crystal	space group	system	functional	mean separation of the defect's lithium atom from 2 neighbouring oxygen atoms [Å]
monoclinic HfO2	P21/c	interstitial Li, charge +1, C1 symmetry	HSE06 at r2SCAN's lattice	1.835